{"formula": "a-InGaZnO4 (low density, 5.24 g/cc)", "case": "O atom (bonded to 1 In and 3 Zn; 3.96 Å from the defect) at interstitial H (charge -1; as a hydroxyl; nearest metals Ga at 2.5 Å, Zn at 2.5 Å, In at 2.7 Å, Zn at 3.0 Å and In at 3.1 Å)", "xc": "LAK on r²SCAN geometries", "remark": "such values missed their lab check; a learned potential made the glass; it may ionize in a larger cell; metals trap two of the electrons, and in HSE06 such forms are almost never as stable as charge +1; includes a lasting rearrangement of the glass", "C_Q(¹⁷O) [MHz]": 1.03}